[r²SCAN+rVV10] Hf2Ba3K2O5ClF5 (No. 129): mass per unit volume = 5.67 g/cm³, energy relative to the most stable decomposition products = 31 meV/atom, cohesive energy = 5.96 eV/atom
[r²SCAN] Zn8Pd24RhLa6Ba6 (No. 221): mass per unit volume = 8.51 g/cm³, energy relative to the most stable decomposition products = 22 meV/atom, cohesive energy = 4.07 eV/atom, N(EF) = 0.29 per eV per atom
[r²SCAN] ReSiB (No. 107): mass per unit volume = 11.40 g/cm³, energy relative to the most stable decomposition products = 303 meV/atom, cohesive energy = 6.25 eV/atom, N(EF) = 0.07 per eV per atom
[r²SCAN] SnFe4Sb3 (No. 38): mass per unit volume = 6.88 g/cm³, energy relative to the most stable decomposition products = 97 meV/atom, cohesive energy = 3.60 eV/atom, N(EF) = 0.45 per eV per atom
[r²SCAN] Sn4PbBa3O12 (No. 99): mass per unit volume = 7.62 g/cm³, energy relative to the most stable decomposition products = 22 meV/atom, cohesive energy = 5.04 eV/atom
[r²SCAN] GaPt2Ge (No. 31): mass per unit volume = 13.71 g/cm³, energy relative to the most stable decomposition products = -20 meV/atom, cohesive energy = 5.14 eV/atom, N(EF) = 0.21 per eV per atom
[r²SCAN] V5WO12 (Cmmm): mass per unit volume = 5.75 g/cm³, energy relative to the most stable decomposition products = -16 meV/atom, cohesive energy = 6.24 eV/atom, N(EF) = 0.20 per eV per atom
[r²SCAN] SnPdNa (No. 62): mass per unit volume = 6.31 g/cm³, energy relative to the most stable decomposition products = -20 meV/atom, cohesive energy = 3.25 eV/atom, N(EF) = 0.31 per eV per atom
[r²SCAN0] Sr16Zr7TeO32 (P1): mass per unit volume = 5.19 g/cm³, energy relative to the most stable decomposition products = 64 meV/atom
[r²SCAN] AlAg2Zr3 (No. 123): mass per unit volume = 7.34 g/cm³, energy relative to the most stable decomposition products = 79 meV/atom, cohesive energy = 4.59 eV/atom, N(EF) = 0.81 per eV per atom
[r²SCAN] Nb10ZrCrTe16 (No. 6): mass per unit volume = 6.84 g/cm³, energy relative to the most stable decomposition products = 37 meV/atom, cohesive energy = 4.48 eV/atom, N(EF) = 0.41 per eV per atom
[r²SCAN] HfMgN2 (No. 141): mass per unit volume = 8.61 g/cm³, energy relative to the most stable decomposition products = -156 meV/atom, cohesive energy = 6.13 eV/atom
[r²SCAN] Th2La3N4H (No. 71): mass per unit volume = 8.69 g/cm³, energy relative to the most stable decomposition products = 53 meV/atom, cohesive energy = 5.93 eV/atom, N(EF) = 0.49 per eV per atom
[optB86b-vdW] Au2Nb3 (No. 139): mass per unit volume = 12.71 g/cm³, energy relative to the most stable decomposition products = -30 meV/atom, N(EF) = 0.71 per eV per atom
[r²SCAN] Ir4Al3Si (Im-3m): mass per unit volume = 13.66 g/cm³, energy relative to the most stable decomposition products = 141 meV/atom, cohesive energy = 6.31 eV/atom, N(EF) = 0.46 per eV per atom
[r²SCAN+rVV10] CuGe12Si16P3 (No. 1): mass per unit volume = 3.73 g/cm³, energy relative to the most stable decomposition products = 70 meV/atom, cohesive energy = 4.37 eV/atom
[rev-vdW-DF2] Ge3As2Te6 (P63mc): mass per unit volume = 6.16 g/cm³, energy relative to the most stable decomposition products = 28 meV/atom; vs experiment: Ge3As2Te6 (trigonal, R-3m): density 6.29 g/cm³ (X-ray density)
[r²SCAN] warwickite-type MgInO4B: mass per unit volume = 4.77 g/cm³, energy relative to the most stable decomposition products = 7 meV/atom, cohesive energy = 5.57 eV/atom
[r²SCAN+rVV10] In2Zr3N2 (No. 164): mass per unit volume = 7.64 g/cm³, energy relative to the most stable decomposition products = 110 meV/atom, cohesive energy = 5.92 eV/atom, N(EF) = 0.31 per eV per atom
[r²SCAN] TaSiAs (Pnma): mass per unit volume = 9.76 g/cm³, energy relative to the most stable decomposition products = 79 meV/atom, cohesive energy = 5.63 eV/atom, N(EF) = 0.14 per eV per atom
[r²SCAN] Mn9Al (P4/nmm): mass per unit volume = 5.86 g/cm³, energy relative to the most stable decomposition products = 46 meV/atom, cohesive energy = 3.29 eV/atom, N(EF) = 0.68 per eV per atom
[r²SCAN+rVV10] In24GeBi22Te (No. 115): mass per unit volume = 7.00 g/cm³, energy relative to the most stable decomposition products = 4 meV/atom, cohesive energy = 2.68 eV/atom, N(EF) = 0.02 per eV per atom
[r²SCAN] A-type Y2O3 (P-3m1): mass per unit volume = 5.54 g/cm³, energy relative to the most stable decomposition products = 55 meV/atom, cohesive energy = 7.17 eV/atom; vs experiment: Y2O3 (cubic, Ia-3): density 5 g/cm³, cohesive energy 7.27 eV per atom (atomization enthalpy at 298 K, thermochemical cycle)
[PBEsol] Hf15Ca16TeO48 (No. 2): mass per unit volume = 6.93 g/cm³, energy relative to the most stable decomposition products = 15 meV/atom